Calculated properties

Crystal; Space group; Method; Result
C10H10Br2Cl4CuN2; C2/c; r2SCAN+rVV10; "hole effective density of states (Nv) at 300 K 1.1e+21 cm^-3; energy offset ΔE to the next same-spin valence band 0.00 eV; absolute energy difference between the majority- and minority-spin VBMs 0.07 eV"
MnInO3; P63cm; r2SCAN+U; "hole effective density of states (Nv) at 300 K 6.1e+20 cm^-3; energy offset ΔE to the next same-spin valence band 0.00 eV; absolute energy difference between the majority- and minority-spin VBMs 0.50 eV"
triclinic Ag2PbPuCl8; P-1; r2SCAN+rVV10; "hole effective density of states (Nv) at 300 K 2.2e+20 cm^-3; energy offset ΔE to the next same-spin valence band 0.05 eV; absolute energy difference between the majority- and minority-spin VBMs 0.01 eV"
monoclinic K2Pu2SnS6; C2/m; r2SCAN+rVV10; "hole effective density of states (Nv) at 300 K 1.9e+20 cm^-3; energy offset ΔE to the next same-spin valence band 0.01 eV; absolute energy difference between the majority- and minority-spin VBMs 1.72 eV"
triclinic C12H32CuLi2O18; P1; r2SCAN+rVV10; "hole effective density of states (Nv) at 300 K 5.9e+20 cm^-3; energy offset ΔE to the next same-spin valence band 0.68 eV; absolute energy difference between the majority- and minority-spin VBMs 0.58 eV"
monoclinic Sr2VO(AsO4)2; Cc; r2SCAN+U; "hole effective density of states (Nv) at 300 K 8.3e+20 cm^-3; energy offset ΔE to the next same-spin valence band 0.00 eV; absolute energy difference between the majority- and minority-spin VBMs 1.17 eV"
rhombohedral Tb7FeI12; R-3; r2SCAN+rVV10; "hole effective density of states (Nv) at 300 K 7.8e+19 cm^-3; energy offset ΔE to the next same-spin valence band 0.06 eV; absolute energy difference between the majority- and minority-spin VBMs 0.15 eV"
Li2BaCoO4; I-42m; r2SCAN+U; "hole effective density of states (Nv) at 300 K 3.2e+20 cm^-3; energy offset ΔE to the next same-spin valence band 0.00 eV; absolute energy difference between the majority- and minority-spin VBMs 0.01 eV"
monoclinic CdMnH2F8; C2/m; r2SCAN+U+rVV10; "hole effective density of states (Nv) at 300 K 2e+20 cm^-3; energy offset ΔE to the next same-spin valence band 0.42 eV; absolute energy difference between the majority- and minority-spin VBMs 0.40 eV"
monoclinic NaTl2PuF6; C2/m; DFT-r2SCAN; "hole effective density of states (Nv) at 300 K 5.2e+20 cm^-3; energy offset ΔE to the next same-spin valence band 0.20 eV"
rhombohedral Mn3Cr(PO4)6; R3; r2SCAN+U; "hole effective density of states (Nv) at 300 K 9.4e+20 cm^-3; energy offset ΔE to the next same-spin valence band 0.00 eV; absolute energy difference between the majority- and minority-spin VBMs 0.04 eV"
monoclinic C16H16Np; P21/c; r2SCAN+rVV10; "hole effective density of states (Nv) at 300 K 8.9e+19 cm^-3; energy offset ΔE to the next same-spin valence band 0.01 eV; absolute energy difference between the majority- and minority-spin VBMs 0.10 eV"
orthorhombic Re2O3(PO4)2; Pnma; DFT-r2SCAN; "hole effective density of states (Nv) at 300 K 4.2e+19 cm^-3; energy offset ΔE to the next same-spin valence band 0.00 eV; absolute energy difference between the majority- and minority-spin VBMs 0.09 eV"
Li4VF7; F-43m; r2SCAN+U; "hole effective density of states (Nv) at 300 K 2e+21 cm^-3; energy offset ΔE to the next same-spin valence band 0.00 eV"
PtCrHfO6; P42nm; DFT-r2SCAN; "hole effective density of states (Nv) at 300 K 3.5e+19 cm^-3; energy offset ΔE to the next same-spin valence band 0.00 eV; absolute energy difference between the majority- and minority-spin VBMs 0.36 eV"
U2NpO6; P-3m1; r2SCAN+U; "hole effective density of states (Nv) at 300 K 1.4e+20 cm^-3; energy offset ΔE to the next same-spin valence band 0.18 eV; absolute energy difference between the majority- and minority-spin VBMs 2.66 eV"